DFT results

crystal	space group	functional	result
Se4O9	R-3	r2SCAN+D3(BJ)	calculated density 4.675 g/cm3; average nearest-neighbour interatomic distance 1.731 Å; cell length a 8.985 Å; c 14.02 Å; average bond length from Se to its 4 closest atoms 1.882 Å
NbWAl	Fmm2	r2SCAN	calculated density 10.19 g/cm3; average nearest-neighbour interatomic distance 2.734 Å; cell length a 4.766 Å; length of lattice vector b 14.28 Å; c 8.726 Å; mean Nb-site bond distance (CN = 14) 2.970 Å